DFT results

## F on O's site in amorphous In-Zn oxide (In:Zn = 2:1), charge +1, as a fluoride ion, with F bonded to In at 2.26 Å, In at 2.33 Å, In at 2.34 Å
DFT (r2SCAN) results
remark: a learned potential made the glass
harmonic wavenumber of the highest localised defect vibration (host immobilised): 289 cm^-1
Bader charge of that F: -0.81 e

## Sb⁺ production in the gas phase through e⁻ + SbO → Sb⁺ + O + 2e⁻
B2GP-PLYP-D3(BJ)//ωB97X-D3(BJ) results
remark: not checked against measurements; an atom's spin-orbit lowering may be too small
0 K thermochemical threshold energy: 12.87 eV